DFT results

| formula | space group | method | formation energy per atom [eV/atom] |
|---|---|---|---|
| BiCe3Rb4Te8 | R-3m, no. 166 | r2SCAN+rVV10 | -1.42 |
| Mg2Rh2Ga | P4/mbm | r2SCAN | -0.62 |
| ZnAu3Ca4 | Pmm2, no. 25 | r2SCAN | -0.71 |
| FeYbB4 | Pbam, no. 55 | r2SCAN | -0.54 |
| W4V5Nb2 | P-1, no. 2 | r2SCAN | -0.01 |
| SnTiCsCl6 | C2, no. 5 | r2SCAN+U+rVV10 | -1.73 |
| CaKCsH4 | I4mm, no. 107 | r2SCAN | -0.43 |
| Sc2Pt4GaSi3 | P-4m2 | r2SCAN | -1.01 |
| Cu3RuLa2Ge4 | P-4m2, no. 115 | r2SCAN | -0.55 |
| C36H26N8 | P-1, no. 2 | r2SCAN+rVV10 | 0.02 |
| RuTl2Cl4F2 | C2/m, no. 12 | r2SCAN+rVV10 | -1.40 |
| Mg3Si9B36C | R3m, no. 160 | r2SCAN | -0.14 |
| Ag2AsSe5 | P1, no. 1 | r2SCAN+rVV10 | 0.04 |
| KFe2I8 | C2/m | r2SCAN+U+rVV10 | -0.41 |
| RhCuSiS4 | Imma, no. 74 | r2SCAN | -0.69 |
| BiMnAlO5 | Pbam | r2SCAN+U | -2.20 |